Simulation summary

Task: estimate the PBE0-D3(BJ)//ωB97X-D3(BJ) result for the gas-phase dissociative ionization e⁻ + Mg(EtCp) → Mg⁺ + EtCp + 2 e⁻ (remark: not checked against measurements).
Answer: thermodynamic threshold (T = 0 K) 9.45 eV

Q: What does optB88-vdW//rev-vdW-DF2 give for an adlayer of NiCp on Ni-terminated δ-Ni2Si(100) (axes b < a < c) (1.57 nm² cell) (remark: not checked against measurements)?
A: The average formation energy per adsorbate with respect to solid Ni, CH4 gas and H2 gas, 5.7 adsorbates/nm² is 5.77 eV.